DFT (PBEsol) predicts that a neutral Ir vacancy in Sr2IrGe (space group Amm2) (32-atom cell) has a DOS near EF (about ±0.4 eV) of 0.623 states/eV per atom.

DFT-LDA gives a neutral As vacancy (next to 4 Ga and 2 In) in In4Ga3As2Sb5 (space group P1) (28-atom cell) a DOS near EF (about ±0.4 eV) of 0.454 states/eV per atom.